We ran GGA-PBEsol on Sn substituting for In in InGaSb2 (Pmc21) (1 in 8) and found that its calculated electronic gap between occupied and empty levels is 0.000 eV.
We ran WC on Zn replacing Cu in copper indium hafnium selenide (CuInHfSe₄) (No. 74) (1 out of 4) and found that its calculated electronic gap between occupied and empty levels is 0.000 eV.
When Ag replacing Si (site 1 of 2) in 4H-carborundum (6.25% Ag doping) is calculated with PBEsol0, the calculated electronic gap between occupied and empty levels is 0.000 eV.
When C replacing N (site 5 of 5) in In₄Al₂N₅P (No. 156) (1 out of 15) is calculated with HSE, the calculated electronic gap between occupied and empty levels is 0.000 eV.
We ran HISS on neutral Sc on the Ir site (site 1 of 2) in Sc-Ir-Ga compound Sc₅Ir₄Ga (No. 123) (40-atom host supercell) (remark: doubtful: the moment doesn't fit the electron count, so bands are partly filled on this k-mesh) and found that its calculated electronic gap between occupied and empty levels is 0.000 eV, its cell spin magnetic moment is 1.5 μB and its max. atomic spin moment m_s is 0.647 μB.
We ran r2SCAN+D3(BJ)-ATM on 413 MAX phase Ti₄AlN₃ and found that its calculated electronic gap between occupied and empty levels is 0.000 eV.
When a neutral Zn-on-As antisite in CsZnAs (P63/mmc) (24-atom cell) is calculated with BLYP, the calculated electronic gap between occupied and empty levels is 0.000 eV.
When Te replacing As (site 5 of 6) in In₇As₆Sb (No. 1) (1 out of 12) is calculated with GGA-PBEsol, the calculated electronic gap between occupied and empty levels is 0.000 eV.
When SnSiGe₂ (No. 8) is calculated with DFT-LDA, the calculated electronic gap between occupied and empty levels is 0.025 eV.
When Se replacing As in In₅GaAsSb₅ (No. 156) (1 out of 4) is calculated with HSE, the calculated electronic gap between occupied and empty levels is 0.000 eV.
We ran WC on Li replacing Mg in Rb-Na-Mg-Bi compound RbNaMg₂Bi₂ (No. 99) (1 out of 8) and found that its calculated electronic gap between occupied and empty levels is 0.000 eV.
When Pb substituting for Sn (site 2 of 8) in Sn8Si7C (Cm) (1 in 24) is calculated with GGA-PBEsol, the calculated electronic gap between occupied and empty levels is 0.000 eV.